Calculated properties

[r2SCAN meta-GGA] Nb2Ni [I4/mcm], (301) facet, without spin polarization: E_vac − EF = 3.87 eV
[DFT (PBEsol)] Cu3Al [I4/mmm], (112) facet: surface energy per unit area = 1.55 J/m²